Simulation summary

TaTe3 (P21/m), neutral Ta interstitial, 32-atom cell, Ta-rich by LDA (remark: doubtful: it includes the strain energy of another functional's geometry) -> formation energy E$_{f}$ 1.0 eV
orthorhombic C$_{3}$Si$_{2}$Zr (No. 25), neutral zirconium interstitial, supercell of 24 atoms by HSE06 -> theoretical maximum bandgap in the neighbourhood of the Fermi energy 0.249 eV, theoretical HOMO-LUMO energy gap ΔE$_{HL}$ 0.249 eV
MgVPd14 (P4/mmm) by r²SCAN -> unit-cell edge length a 5.507 Å, lattice parameter c 7.837 Å
Pd2Al (Pnma), (001) surface, 7.8 Å film by PET-OMAD-S (machine-learned potential) -> surface energy 1.8 J/m2
orthorhombic AgHgIS (No. 19), (010) facet, d$_{slab}$ = 3.8 Å by PBEsol -> surface energy 0.1 J/m2
orthorhombic Cl$_{5}$CsPb$_{2}$ (No. 71), (100) facet, d$_{slab}$ = 10.8 Å by PBEsol -> surface energy 0.2 J/m2
cubic AuTiZn$_{2}$ (No. 225) by r²SCAN -> electronic density of states near the Fermi level (within about 0.2 eV) 0.719 states/eV per atom, Fermi velocity averaged over the Fermi surface 2.880 10⁵ m/s
monoclinic As$_{5}$B$_{2}$Ga$_{2}$In (No. 8), neutral vacancy on the arsenic sublattice (site 1 of 5), supercell of 30 atoms by LDA (remark: doubtful: the moment doesn't fit the electron count, so bands are partly filled on this k-mesh) -> net spin magnetization integrated over the cell 0.841 μ_B, maximum local spin moment 0.533 μ_B
monoclinic As$_{5}$Sb$_{3}$Se$_{12}$ (No. 6) by rev-vdW-DF2 -> E$_{form}$ -0.2 eV/atom
tetragonal FeNiZn$_{2}$ (No. 123), (110) facet, d$_{slab}$ = 7.4 Å by PBEsol+DMFT -> largest paramagnetic-state d-shell local moment at long times 2.298 μ_B, largest instantaneous d-electron local moment 2.531 μ_B
cubic AlGa$_{6}$InN$_{8}$ (No. 216), neutral antisite aluminum on the gallium sublattice, vs. pure elements, 32 atoms/cell by HSE06 (remark: doubtful: it includes the strain energy of another functional's geometry) -> formation energy E$_{f}$ -1.8 eV
rhombohedral As$_{2}$BaNi$_{2}$O$_{8}$ (No. 148), substitutional indium on the nickel site, 1 in every 8 substituted by r2SCANh (remark: doubtful: the moment doesn't fit the electron count, so bands are partly filled on this k-mesh) -> theoretical maximum bandgap in the neighbourhood of the Fermi energy 3.547 eV, theoretical HOMO-LUMO energy gap ΔE$_{HL}$ 0.000 eV, net spin magnetization integrated over the cell 13.25 μ_B, maximum local spin moment 1.737 μ_B
Ag$_{6}$Pt$_{5}$, (100) thin film, slab thickness ca. 9 Å, Miller indices {211} in the underlying cubic lattice, Au substitution at the outermost Pt positions by HSE06 -> electronic density of states near the Fermi level (within about 0.2 eV) 0.290 states/eV per atom
Mg6Sn5Bi (C2/m), Ge substituting for Sn (site 3 of 3), 1 in 10 by r2SCAN+SOC -> electronic density of states near the Fermi level (within about 0.4 eV) 0.384 states/eV per atom
tetragonal Ni$_{2}$Sb$_{2}$Sm (No. 129), (100) facet, d$_{slab}$ = 4.4 Å by PBEsol (remark: not the ground state) -> electronic density of states near the Fermi level (within about 0.2 eV) 2.304 states/eV per atom, spin polarisation in the vicinity of the Fermi level 73.03 %, maximum local spin moment 5.532 μ_B
cubic CoCuNiSi (No. 216), substitutional gold on the cobalt site, 1 in every 8 substituted by LDA (remark: doubtful) -> net spin magnetization integrated over the cell 0.007 μ_B